Calculated properties

Pt3Si (Pnma) (r2SCAN structure, axes c < a < b) was studied in r2SCAN + SOC, where its ballistic conductance per area (across the (111) plane) equals 0.198 ×10¹⁵ S/m². The (101) surface plane of NiSi (nickel monosilicide) (Pnma, #62) (outer planes as cut: Ni/Ni/Si/Si at depths of 0.0/0.1/0.2/0.8 Å, axes: 5.2 × 3.4 × 5.6 Å) was studied in rev-vdW-DF2 (remark: not checked against measurements), where its surface energy equals 2.07 J/m². Within CCSD(T)//ωB97X-D3(BJ), gaseous ZrCl2(OEt) (name: dichloro(ethoxo)zirconium) (remark: not checked against measurements) is found to have a vertical ionization energy of 7.30 eV, an adiabatic ionization energy of 7.08 eV, a vertical electron affinity of 0.95 eV, an adiabatic electron affinity of 1.02 eV and an anion vertical detachment energy of 1.07 eV. Within RPA+rSE@PBEsol//r2SCAN+rVV10, HF adsorbed on a free-standing hexagonal BN monolayer (molecularly adsorbed at 0.74 per nm²) (remark: not checked against measurements) is found to have an adsorption energy (negative if bound) of -0.18 eV. Within PBEsol, Mo on W's site at the 1/2⟨111⟩ screw dislocation in W (Im-3m) (Burgers vector 1/2⟨111⟩, line along ⟨111⟩, one defect per 8.2 Å of line) is found to have a distance from Mo to its nearest atom (in the bulk) of 2.73 Å and a Löwdin charge of Mo (in the bulk) of 0.15 e. Within optB88-vdW//rev-vdW-DF2, atomic carbon overlayer on the nickel (111) surface (A = 0.85 nm²) (remark: not checked against measurements; the surface itself rearranges; may be far too high, as forms that rebuild the surface were set aside; the thin slab's top layer has slid) is found to have a mean formation energy per adsorbate (13.0 per nm², against CH4(g) and H2(g)) of 1.86 eV. an adlayer of NH3 on Ru(10-11) (0.93 nm² cell) was studied in rev-vdW-DF2, where its work function (1.1 per nm²) equals 4.20 eV, its mean Bader charge per adsorbate (1.1 per nm²) equals 0.14 e, its work function (2.2 per nm²) equals 3.43 eV, its mean Bader charge per adsorbate (2.2 per nm²) equals 0.11 e, its work function (3.2 per nm²) equals 2.91 eV and its mean Bader charge per adsorbate (3.2 per nm²) equals 0.08 e. The mean line of the regular In atoms inside the InAs in a stack of Al2O3 film on the In-terminated InAs(001) substrate was studied in HSE06 ΔSCF (remark: one small model of the interface), where its difference of the In 3d binding energy from that of gaseous InCl3 (the solid's counted from the valence band maximum of InAs, and the gas's from the vacuum level) equals -9.49 eV. The etch step (*O)3Si(OH) + HCl(g) → (*O)2SiCl(OH) + *OH (HCl breaking the Si-O back bond) on a-SiO2 with 4.1 OH/nm² (one Si at the site coordinated before the step to O at 1.59, 1.61, 1.64 and 1.65 Å, 1.45 nm² simulation cell) was studied in ωB97M-V//r2SCAN+rVV10 (remark: r2SCAN+rVV10 missed its lab check on barriers; one patch of a glass that a learned potential made; one site of one small amorphous model; the surface is metastable, as it has a lower form), where its activation barrier (from the adsorbed state) equals 1.22 eV, its transition-state energy (relative to the separated reactants) equals 0.81 eV and its reverse barrier equals 0.27 eV. Within HSE06 ΔSCF, a C atom (bonded to 2 H at 1.08 to 1.09 Å and 2 C at 1.60 Å; bonded to the added H; 0.6 Å into the 4H-SiC from the interface at the Si face (0001) of 4H-SiC) at a regular C-C bond with added H (charge -1; 0.5 Å into the 4H-SiC from the interface at the Si face (0001) of 4H-SiC) in a stack of SiO2/4H-SiC stack with (0001) and (000-1) interfaces (model 4) (remark: atoms' shifts narrowly missed their lab check; one small model of the interface; the named bond stays whole, and another breaks) is found to have a core-level C 1s binding-energy shift (relative to the same atom without the defect) of -1.86 eV. Within r2SCAN ΔSCF, an aluminum–oxygen defect pair (Al_Si–O_i) in beta-trisilicon tetranitride (charge -1, atom: O with 1 N at 1.51 Å and 1 Al at 1.88 Å, part of the defect) (remark: such values missed their lab check) is found to have a core-level O 1s binding-energy shift (relative to O on N's site at charge +1) of -3.73 eV, an initial-state part of the O 1s shift (relative to O on N's site at charge +1) of -3.53 eV and a final-state (screening) part of the O 1s shift (relative to O on N's site at charge +1) of -0.20 eV. the gas-phase dissociation AlCl(PH3)⁻ → AlCl⁻ + PH3 was studied in ωB97M-V//ωB97X-D3(BJ) (remark: not checked against measurements), where its dissociation energy at 0 K equals 0.11 eV. Within r2SCAN, Mo (Im-3m) (in compression along [110], other stresses relaxed) (remark: not checked against measurements) is found to have an ideal compressive strength (first peak of the true stress) of 32.0 GPa, an engineering compressive strain at the peak stress of 12 % and a ratio of the ideal strength to the Young's modulus of 0.108. WCl5 adsorbed on a full inhibitor layer of aniline (bound by aniline → C6H6N* + ½ H2; 4.5 per nm²), less one molecule per cell, on bare TiN(100) (1.78 nm² cell) was studied in transition-state theory on rev-vdW-DF2//r2SCAN+rVV10 (remark: not checked against measurements; the adsorbed precursor is ionized, so this holds only at about one per cell; with estimated vibrations), where its Arrhenius activation energy of molecular desorption (400 °C) equals 0.71 eV, its log10 of the rate constant of molecular desorption in s⁻¹ (250 °C) equals 10.1, its log10 of the rate constant of molecular desorption in s⁻¹ (400 °C) equals 11.7 and its log10 of the rate constant of molecular desorption in s⁻¹ (550 °C) equals 12.6. acid hydrolysis of the Si–Br bond in SiH3-Br by aqueous H3O⁺ (3 extra explicit H2O, [etchant] = 1 M, associative pathway) was studied in DLPNO-CCSD(T)/CBS//B3LYP-D4 plus ωB97M-V/SMD solvation (remark: this method missed its lab check; no saddle was found, so a constrained structure stands in for it; probably too high, as the hydronium must stay beside the bond), where its Gibbs energy of the first transition state relative to the separated reactants (Si-O forms, 25 °C) equals 56.7 kJ/mol. Within scalar-relativistic r2SCAN, an isolated pair of neutral He and Ta atoms (lowest electronic state found, the interaction energy over the bare nuclei's repulsion) (remark: not checked against measurements; lacks spin-orbit coupling, which matters here) is found to have a screening function (3.25 Å apart) of 8.12e-05. Within r2SCAN+rVV10 with HSE06 band edges, an arsenic interstitial in alpha-diantimony tritelluride (Δμ_i = 0 for all elements, relative to the elemental phases) (remark: an unsure finite-size correction; a lower state may be missing; not checked against measurements) is found to have a formation energy with Fermi level in mid gap of 1.75 eV and a most stable charge with Fermi level in mid gap of -1 e. Within HISS, the oxygen monovacancy in the near-interface region of HfO2/SiO2 on (001) Si0.5Ge0.5 under Si-matched in-plane strain (0.3 Å into the Si0.5Ge0.5 from interface 1, the upper (001) face of Si0.5Ge0.5 against SiO2, total charge 0, reaction: Si-Si + H2 → Si-H + H-Si) (remark: one path at one site in one model; not checked against measurements) is found to have a forward barrier of 2.56 eV, a reverse barrier of 1.79 eV and a reaction energy (final less initial state) of 0.77 eV. wurtzite AlN co-doped with Sr (4.17% of cation sites) and Hf (4.17% of cation sites) (zero stress, one Al44Sr2Hf2N48 special quasirandom structure (SQS)) was studied in HSE06 (remark: not checked against measurements), where its lattice constant a equals 3.162 Å and its lattice constant c equals 5.018 Å. Within r2SCAN-D4/SMD//B3LYP-D4, HF + Ga(OH)2(OGaF2(H2O))(H2O) → GaF3(H2O) + Ga(OH)3(H2O) in aqueous solution (1 M in pure H2O, no dissociation, no explicit solvent waters) (remark: checked against only a few measurements; the continuum hydrates HF too weakly) is found to have a Gibbs energy of reaction at 25 °C of 7.3 kJ/mol. I2 adsorbed on Al-terminated γ-TiAl(110) was studied in detailed balance with unit sticking on optB88-vdW//rev-vdW-DF2 (remark: the same calculation in rev-vdW-DF2 missed its lab check on binding energies), where its log10 of the desorption rate constant in s⁻¹ (200 °C) equals 1.7, its log10 of the desorption rate constant in s⁻¹ (300 °C) equals 4.0 and its log10 of the desorption rate constant in s⁻¹ (400 °C) equals 5.6. Within PBE0-D3(BJ) on r2SCAN+rVV10 geometries, the reaction Hf-O + H2 → Hf-H + H-O of one molecule with one Hf-O bond in HfO2 in the amorphous state (single typical site: bond length 2.2 Å, Hf under attack with 8 O neighbors, departing O with 3 Hf neighbors and angles to the bond of 103° and 144°) (remark: the same calculation in r2SCAN+rVV10 missed its lab check on reaction energies; a learned potential made the glass; other bonds change too; the search is unsure in glasses with a metal; the attacked bond doesn't fully break) is found to have a reaction energy (from the free gas and the empty glass, negative if favourable) of 1.88 eV. Within ωB97M-V//ωB97X-D3(BJ), gaseous ScEt2 (name: diethylscandium) (remark: not checked against measurements) is found to have an adiabatic ionization energy (the cation is rearranged) of 5.25 eV. Within r2SCAN+rVV10, the band of the antisymmetric C-H stretch of CH3 bonded to C (2 modes per cell) at the reacting site after the step Si-H* + Hf(NEtMe)4 → Si-NEtMe* + HfH(NEtMe)3 on (2×1)-reconstructed Si(100) surface with each dimer atom capped by a single H (simulation cell of 1.2 nm²) (remark: the product may have lower forms) is found to have a harmonic wavenumber (intensity-weighted mean) of 3098 cm-1, an anharmonic wavenumber (Morse estimate) of 2969 cm-1 and a harmonic wavenumber with D in place of H of 2295 cm-1.